compound; symmetry; system; theory; cell length c [Å]; mass per unit volume [g cm⁻³]; average nearest-neighbor distance [Å]; shortest Au nearest-neighbour distance [Å]; maximum distance from Au to its first-shell neighbors [Å]; (10-10) out-of-plane strain [%]
trigonal Ni2Au2In3Sn3; P3m1; +0.8% (10-10) biaxial strain; PBEsol; 13.11; 9.744; 2.634; 2.612; 3.055; -0.809